Calculated properties

gaseous SbEt3, name: triethylantimony by binary-encounter-Bethe (BEB) theory on G0W0 levels//ωB97X-D3(BJ) (remark: not checked against measurements) -> electron-impact TICS at 10 eV 0.564 Å², electron-impact TICS at 12 eV 1.72 Å², electron-impact TICS at 15 eV 4.39 Å², electron-impact TICS at 20 eV 9.98 Å², electron-impact TICS at 30 eV 17.7 Å², electron-impact TICS at 50 eV 23.1 Å²
atomic O adsorbed on Al-terminated γ-TiAl(110) precovered with 13.9 N per nm², 1.37 nm² cell by rev-vdW-DF2 (remark: the surface itself rearranges; the layer rearranges into a lower form than its reference; an adsorbed state may be short-lived; the layer has a lower arrangement that the search missed; may include a further rebuilding of the surface) -> adsorption-induced work function change 0.19 eV, highest harmonic vibrational frequency of the adsorbate 658 cm^-1
Ir(111)-(2×2) with 0.25 ML of O in fcc sites, surface O atom (bonded to Ir, and to Ti of the adsorbate; 0.7 Å above the adsorbate-free surface's top heavy atom) beside intact adsorbed Ti(OMe)4, adsorption density 0.98 nm⁻² by r²SCAN on r²SCAN+rVV10 geometries (remark: a bond of the surface opens) -> Q$_{Bader}$ of O (ground state) -0.93 e, q$_{Bader}$(O) with the core hole (hole charge included) -0.65 e
Hf(N(CH$_{3}$)$_{2}$)4 + HCOOH → Hf(N(CH$_{3}$)$_{2}$)3(HCOO) + HN(CH$_{3}$)$_{2}$ (gas phase) by PW6B95-D3(BJ)//ωB97X-D3(BJ) (remark: the same calculation in ωB97M-V missed its lab check on transition metals' reaction enthalpies) -> ΔH$_{rxn}$ at 298 K -109.9 kJ mol⁻¹
a-SiO$_{2}$ surface, OH coverage 4.1 nm⁻², etch step (*O)3SiF + HF(g) + NH3(g) → (*O)2SiF2 + *OH + NH3(g) (HF breaking the Si-O back bond, with NH3 as the proton's relay), site with one Si atom initially bonded to one F (1.59 Å) and three O (1.60, 1.63, 1.63 Å), 1.45 nm² surface cell by RPBE//r²SCAN+rVV10 (remark: r2SCAN+rVV10 missed its lab check on barriers; one patch of a glass that a learned potential made; one site of one small amorphous model; the reference surface relaxed to a lower form; the surface is metastable, as it has a lower form) -> barrier height measured from the adsorbed state 0.80 eV, relative energy of the transition state, with the separated reactants as zero -0.25 eV, backward barrier from the adsorbed product state 0.66 eV
Ru [P63/mmc], Si-C pair (Si on Ru's site and interstitial C), 96-site supercell by RPBE on rescaled r²SCAN geometries (remark: not checked against measurements; the interaction reaches far, so further shells and periodic images may matter; only an order of magnitude, with no vibrational entropy) -> log₁₀ K$_{pair}$ at 100 °C (dilute-limit equilibrium ratio of pair concentration to the product of isolated-solute concentrations, all per host atom) 2.5, log₁₀ K$_{pair}$ at 400 °C (dilute-limit equilibrium ratio of pair concentration to the product of isolated-solute concentrations, all per host atom) 1.9
rock-salt MgO:(Sc,N) with 2 Sc_Mg and 2 N_O in 16 formula units, lowest arrangement found, stress-free, space group Fmmm, pseudocubic axes a ≤ b ≤ c by DFT (PBEsol) (remark: the same calculation in PBEsol on the r2SCAN+rVV10 structure missed its lab check) -> ion-clamped dielectric constant in the a direction 3.58, ε$_{∞}$ (E ∥ b) 3.77, optical dielectric constant along the c axis 3.77
surface-hydroxylated anatase TiO$_{2}$(001) (4.7 OH_t/nm²), surface Ti atom (bonded to 6 O; 1.4 Å below the adsorbate-free surface's top heavy atom) beside intact adsorbed Si(nPr)(OMe)3, adsorption density 0.78 nm⁻² by PBEsol ΔSCF on r²SCAN+rVV10 geometries (remark: its lab check passed, but had no case like this; the real surface's full reconstruction is left out; less sure for a transition metal in a compound) -> XPS chemical shift of Ti 2p3/2 from the substrate component -0.15 eV
amorphous Ga-Zn-O with Ga:Zn = 1:5, O atom (bonded to 5 Zn at 1.95 to 2.27 Å), defect-free, melt-quenched sample 7 by r²SCAN with semicore states (remark: such values missed their lab check; a learned potential made the glass; the sign means little, as η is near 1) -> C_Q(¹⁷O) -3.19 MHz
V_O centre in the near-interface region of the SiO$_{2}$/4H-SiC(11$\bar{2}$0) system, 5.0 Å into the amorphous SiO2 from interface 1, total charge 0, reaction: Si-Si + H2 → Si-H + H-Si by r²SCAN + harmonic transition-state theory (remark: one path at one site in one model; only H's modes are counted; no tunnelling; not checked against measurements) -> forward H/D kinetic isotope effect at 125 °C 1.7, forward H/D kinetic isotope effect at 400 °C 1.9, reverse-rate isotope ratio, H over D, at T = 125 °C 2.8, reverse-rate isotope ratio, H over D, at T = 400 °C 2.0
polar Pca2₁ HfO$_{2}$ containing Ba on 6.25% of cation sites together with compensating O-site vacancies on 3.12% of O sites, (111) epitaxial film, biaxial strain of -2%, alloy modelled by one Hf$_{30}$Ba$_{2}$O$_{62}$ SQS, spatially uniform switching by oxygen transit through the metal planes, via Pbcm by HSE06 on r²SCAN+rVV10 geometries (remark: not checked against measurements) -> ΔE$_{sw}$ (switching barrier) 136.2 meV per formula unit
bixbyite In2O3 [Ia-3], interstitial H next to interstitial O, net spin 1 μB at charge 0 and 0 μB at charge -1 by DD-r²SCAN (remark: one charge is never the lowest (negative U); such values missed their lab check) -> relaxation energy in charge state 0, from the equilibrium geometry of charge state -1 1.26 eV, dimensionless Huang–Rhys coupling constant S for the defect relaxing in charge state 0 from its charge -1 geometry 48, effective phonon energy ħΩ in charge state 0, along the 0/-1 configuration coordinate 23 meV, relaxation energy in charge state -1, from the equilibrium geometry of charge state 0 1.44 eV, dimensionless Huang–Rhys coupling constant S for the defect relaxing in charge state -1 from its charge 0 geometry 49, effective phonon energy ħΩ in charge state -1, along the 0/-1 configuration coordinate 26 meV
2H-MoS2 [P63/mmc], C on S's site next to W on Mo's site, 2H polytype, at the measured lattice, charge -1, Cs symmetry, local vibrational mode: the 2nd highest of 3 by RPBE -> harmonic vibrational frequency 577 cm^-1
amorphous indium gallium zinc oxide with an atomic ratio of In:Ga:Zn = 2:3:1, O atom (of a hydroxyl; neighbours Ga at 1.93 Å (which has 5 O), In at 2.14 Å (6 O); H at 0.977 Å; 0.98 Å from the defect) at interstitial H (charge -1; as a hydroxyl; nearest metals In at 2.6 Å, Ga at 2.6 Å, In at 2.7 Å, Ga at 2.8 Å and In at 2.8 Å) by LAK on r²SCAN geometries (remark: such values missed their lab check; a learned potential made the glass; metals trap two of the electrons, and in HSE06 such forms are almost never as stable as charge +1; includes a lasting rearrangement of the glass) -> C_Q(¹⁷O) -6.18 MHz, quadrupolar asymmetry parameter η$_{Q}$ 0.68
amorphous Ga-Zn-O with Ga:Zn = 2:1, O atom (neighbours Ga at 1.83 Å (which has 4 O), Ga at 1.91 Å (4 O), Zn at 1.93 Å (4 O)), undefected host, quenched structure no. 2, broadening width 1 eV, energies corrected to reproduce the experimental peak in ZnO by r²SCAN with half a core hole (remark: not checked against measurements; a learned potential made the glass) -> oxygen K-edge photoabsorption cross section at peak 1 of 2 1.50 Mb, σ$_{peak}$ (O K-edge, 2nd of 2 peaks) 0.88 Mb
beta-Si$_{3}$N$_{4}$, point defect Pd$_\text{Si}$, charge -3, spin 1/2, about C1 symmetry, nucleus: N with 3 Si at 1.72 to 1.80 Å, 3.03 Å from the atom with the most spin by HSE06 hybrid DFT -> nitrogen-14 hyperfine interaction tensor eigenvalue closest to zero 3.92 MHz, ¹⁴N principal hyperfine coupling constant (middle by magnitude) 3.99 MHz, principal ¹⁴N hyperfine coupling constant of largest magnitude 5.35 MHz, part of the ¹⁴N hyperfine constant a$_{iso}$ due to core-electron spin polarization -0.25 MHz